SevenNet-l3i5 (machine-learned potential) run on CoIr2Si4 (space group C2/m, no. 12) finished: mean atomic volume = 14.0 Å^3/atom
DFT-r2SCAN run on Hf4MoWPb2 (space group P4/mmm, no. 123), (100)-plane biaxial strain: +1% finished: cell length c = 6.602 Å, crystal density = 14.24 g/cm³, average nearest-neighbour interatomic distance = 2.928 Å, smallest first-neighbour distance of lead = 3.059 Å, maximum first-shell bond length around lead = 3.526 Å, lattice strain perpendicular to the (100) planes = -1.047 %
PET-MAD-S 1.6 (machine-learned potential) run on NaAg2AlF6 (space group Fm-3m) finished: B_0 = 70 GPa
DFT-r2SCAN run on Pd3Ni2 (space group C2/c, no. 15), spins antiparallel between neighbouring (001) planes finished: mean density of states in a window of roughly ±0.2 eV centred on E_F = 1.044 states/eV per atom, largest local magnetic moment (spin contribution) = 1.046 μ_B, E − E(FM start) = 84.10 meV per Ni atom
DFT-PBEsol run on PtPd2Ni4 (space group R3m, no. 160), FM spin arrangement finished: net spin moment = 0.51 μ_B/atom
SevenNet-0 (machine-learned potential) run on RuPt6Ni (space group P4/mmm) finished: E_f = 0.01 eV/atom
optB88-vdW run on VMnIrRh (space group Pmmm, no. 47), (001)-plane biaxial strain: +3% (remark: doubtful) finished: net spin moment = 0.38 μ_B/atom
MACE-MPA-0 (machine-learned potential) run on Fe2PtAgNi4 (space group P4/mmm, no. 123) finished: G_VRH = 82.68 GPa, polycrystalline Young's modulus (Hill) = 216.0 GPa, C11 = 249.5 GPa, C12 = 136.2 GPa, C13 = 158.8 GPa, C33 = 270.1 GPa
DFT-HSE06 run on LiNb13O33 (space group C2/m), +0.75% shear strain between [100] and [010] (remark: doubtful: the cells may differ in a second way, such as a distortion that only some of them made, so their differences needn't come from the stated change) finished: conduction-band effective mass = 0.84 m_e
DFT-PBEsol run on LaGaB2O6 (space group R-3, no. 148) (remark: without LO-TO splitting) finished: highest Γ-point phonon frequency = 1219 cm⁻¹
BLYP run on Pd3AuSn6 (space group R-3m, no. 166) finished: mean density of states in a window of roughly ±0.2 eV centred on E_F = 0.334 states/eV per atom
rev-vdW-DF2 run on Mo2Co5NiAl4 (space group I4/mmm, no. 139) (remark: doubtful: it includes the strain energy of another functional's geometry) finished: E_f = -0.41 eV/atom